InGeTe [R-3m, #166] was studied in DFT-LDA, where its volume equals 30.0 Å³/atom. LuYSbTe [C2/m, #12] was studied in r2SCAN meta-GGA, where its formation energy equals -1.41 eV/atom.